DFT results

the transition state of the gas-phase ligand metathesis of SiHCl3 with Ga(CH3)3 yielding SiHCl2CH3 and Ga(CH3)2Cl (singlet path) was studied in ωB97X-D3(BJ), where its d(Ga–Cl) of the forming bond equals 2.34 Å and its Mayer bond order of the incipient Ga···Cl bond equals 0.51.